Ta-Ir-Cu compound Ta3Ir4Cu (Pmmm, #47) by HISS => density of states within about 0.2 eV of the Fermi level 0.509 states/eV per atom, shear modulus (Hill average) 100.7 GPa, Young's modulus (Hill average) 271.9 GPa, Poisson's ratio (Hill average) 0.350, longitudinal speed of sound in a polycrystal 4.785 km/s, transverse speed of sound in a polycrystal 2.299 km/s
Zn3GeN (Pm-3m, #221) by r2SCAN => density of states within about 0.2 eV of the Fermi level 0.422 states/eV per atom
Co-Ni-Al compound CoNiAl5 (Cm, #8) by LDA => density of states within about 0.2 eV of the Fermi level 0.517 states/eV per atom
lanthanum indium carbide LaInC (P4/nmm, #129) by WC (remark: doubtful) => density of states within about 0.2 eV of the Fermi level 0.594 states/eV per atom
zirconium oxide Zr2O (P-3m1, #164) by LDA => density of states within about 0.2 eV of the Fermi level 0.335 states/eV per atom, mean Fermi velocity 4.478 10⁵ m/s
copper silver aluminum sulfide Cu2AgAlS4 (I-42m, #121) by PBEsol => density of states within about 0.2 eV of the Fermi level 0.722 states/eV per atom, shear modulus (Hill average) 15.44 GPa, Young's modulus (Hill average) 43.70 GPa, elastic constant C11 95.19 GPa, elastic constant C12 85.40 GPa, elastic constant C13 77.56 GPa
Sc-Ga compound ScGa3 (Fm-3m, #225) by WC => density of states within about 0.2 eV of the Fermi level 0.686 states/eV per atom, mean Fermi velocity 6.604 10⁵ m/s
Mg-Hf-Zn compound Mg2HfZn3 (P4/mmm, #123) by LDA => density of states within about 0.2 eV of the Fermi level 0.341 states/eV per atom